DFT results

DFT-HSE06 predicts that an In atom (bonded to 5 O at 2.09 to 2.20 Å; 0.9 Å into the amorphous InGaZnO4 from the interface) in a stack of amorphous InGaZnO$_4$ with an amorphous SiO$_2$ overlayer (remark: one small model of the interface) has an In IAO charge (ground state) of 1.26 e.
DFT-HSE06 gives an In atom (bonded to 4 O at 2.08 to 2.12 Å; 4.0 Å from the defect's centre; 0.8 Å into the amorphous Al2O3 from the interface) at an O vacancy with added H (charge +3; 2.2 Å into the amorphous In3GaZn2O8 from the interface) in a stack of amorphous In$_3$GaZn$_2$O$_8$ with an amorphous Al$_2$O$_3$ overlayer (remark: one small model of the interface; includes a wider rearrangement of the stack; atoms move off their sites; the passivant doesn't stay bonded at the defect) an In IAO charge (ground state) of 1.35 e.